ZnCu2SiS2Se2 (C2) / r2SCAN50 / theoretical widest gap near the Fermi level: 4.864 eV / theoretical gap between filled and empty levels: 4.864 eV
2H-NbS2 (P63/mmc), Si_S center, on 1 of 16 sublattice sites / BEEF-vdW (remark: doubtful: it includes the strain energy of another functional's geometry) / substitution energy: 2.06 eV
CuBa2PoO6 (Fm-3m), Cu_Po^0 center, 40-atom supercell, elemental reference states / r²SCAN (remark: doubtful) / formation energy: 3.25 eV
Sc2TiO5 (Cmcm), (001) surface, 10.0 Å film / PBEsol / ionization potential: 7.40 eV
Cd4HgS4Se (R3m) / PET-OMAD-S (machine-learned potential) / lowest optical phonon at the zone centre (negative if imaginary): 20.90 cm⁻¹
RuCoNi (C2/m), (100) surface, 5.2 Å film / PBEsol / magnetic moment: 0.39 μB/atom
YB6 (Pm-3m), Br_B center, on 1 of 24 sublattice sites / HSE06 / density of states within about 0.4 eV of the Fermi level: 0.055 states/eV per atom
RhCuSe4 (P2/m), Fe substituting for Cu, 1 in 4 / PBEsol (remark: doubtful: this method may have relaxed the cell to another structure than the given one) / density of states within about 0.4 eV of the Fermi level: 0.434 states/eV per atom / spin polarisation near the Fermi level: -25.80 % / net spin moment of the cell: 1.314 μB / largest spin moment on one atom: 1.380 μB
Cu7Ag3 (P4mm), (1 1 0) surface, film thickness 5.8 Å / PBEsol / surface energy: 1.47 J/m2
MgTe (F-43m), Ga_Mg center, on 1 of 16 sublattice sites / SevenNet-l3i5 (machine-learned potential) / substitution energy: 1.49 eV
Ba2RuN2 (I4/mmm), Lu substituting for Ba, 1 in 10 / LDA (remark: doubtful: it includes the strain energy of another functional's geometry) / substitution energy: -0.81 eV
LaCuRuGe2 (F222) / PBEsol / density of states within about 0.4 eV of the Fermi level: 0.768 states/eV per atom / shear modulus (Hill average): 41.91 GPa / Young's modulus (Hill average): 112.0 GPa / Poisson's ratio (Hill average): 0.337 / longitudinal speed of sound in a polycrystal: 4.535 km/s / transverse speed of sound in a polycrystal: 2.251 km/s
ordered YTe0.5S0.5 (P63/mmc) / PBEsol / bulk modulus: 84 GPa
InAg2Sr2 (P4/mbm), (1 0 0) surface, film thickness 8.1 Å / LDA (remark: doubtful: it includes the strain energy of another functional's geometry) / surface energy: 0.92 J/m2
RuKFr2F6 (Fm-3m), K_Fr^0 center, 30-atom supercell, elemental reference states / r²SCAN / formation energy: 0.30 eV
Cd4SSe3 (Pm), neutral Cd interstitial, 32-atom cell / PBEsol (remark: doubtful) / net spin moment of the cell: 0.132 μB / largest spin moment on one atom: 0.035 μB
BiPt12Mg3 (P4/mmm) / r²SCAN / lattice constant a: 3.968 Å / lattice constant c: 16.01 Å
BiAgBaS3 (P21/m), V_Ag^0 center, 24-atom supercell, elemental reference states / HSE06 (remark: doubtful: it includes the strain energy of another functional's geometry) / formation energy: 1.22 eV
M-type TaGdO4 (C2/c) / PBEsol / largest spin moment on one atom: 6.805 μB
CoCrV4 (P4/mmm), O_i^0 center, simulation box of 24 atoms / PBEsol / density of states within about 0.4 eV of the Fermi level: 0.978 states/eV per atom
Zn6Cr (I4/mmm), Al_Zn center (site 1 of 2), on 1 of 24 sublattice sites / PBEsol / substitution energy: -0.51 eV
PtSSe (P3m1), neutral S-on-Se antisite (site 2 of 4), 36-atom cell / GFN1-xTB (tight binding) / density of states within about 0.4 eV of the Fermi level: 0.191 states/eV per atom
V2Nb3C2N3 (P3m1), Ta_Nb center (site 1 of 3), on 1 of 12 sublattice sites / r2SCAN+SOC / substitution energy: -0.05 eV
Zr3GeO (Cmcm), (110) surface, 6.7 Å film / LDA / density of states within about 0.2 eV of the Fermi level: 0.890 states/eV per atom
ordered Mg0.5Hg0.5S (Pna21), (1 0 0) surface, film thickness 14.2 Å / PBEsol / electron affinity: 4.50 eV
Ga2TiF8 (C2/m), (0 1 0) surface, film thickness 3.4 Å / r²SCAN / surface energy: 0.79 J/m2
Fe2Pt2Pd5 (C2/m) / r²SCAN / volume: 14.5 Å³/atom
Bi2SnO5 (Cmc21) / PBEsol / onset of strong absorption (10 per μm): 2.854 eV / reflectance at 589 nm: 21.70 % / refractive index at 589 nm: 2.740 / extinction coefficient at 589 nm: 0.100 / refractive index at 193 nm: 2.533 / extinction coefficient at 193 nm: 1.584
AlYCO (P63mc), (11-20) surface, film thickness 8.6 Å / HSE06 / ionization potential: 3.77 eV
orthorhombic-I ZrO2, (0 1 0) surface, film thickness 5.0 Å / HSE06 / ionization potential: 8.21 eV
Hf3TiN4 (P4/mmm), neutral Hf vacancy (site 2 of 2), 32-atom cell / r²SCAN / mean outward shift of the defect site's first shell of neighbours: 0.081 Å / largest shift of a host atom: 0.105 Å
AlInSe3, nanosheet / r²SCAN (remark: doubtful) / ionization potential: 6.55 eV